DFT results

Q: What does MACE-MPA-0 (machine-learned potential) give for monoclinic SScSe [No. 4]?
A: The E_form is -1.5 eV/atom.

Task: estimate the r2SCAN meta-GGA result for NbAuSe2 [P63/mmc].
Answer: E_form -0.7 eV/atom

Task: estimate the DFT (PBEsol) result for orthorhombic ordered Hf0.75Zr0.25RhCuZn [No. 23].
Answer: E_form -0.4 eV/atom

Q: What does DFT (PBEsol) give for monoclinic AgNiSr3 [No. 12]?
A: The E_form is -0.1 eV/atom.